compound & system & functional & theoretical occupied–unoccupied gap at the Brillouin-zone centre (74-atom periodic sheet) [eV] \\
\hline
one H2 molecule on free-standing monolayer h-BN with a four-atom hole (one N and its three neighbours) whose 6 rim atoms each carry one H & at the transition state for passing through & HSE06-D3(BJ) on r2SCAN+rVV10 geometries & 5.62 \\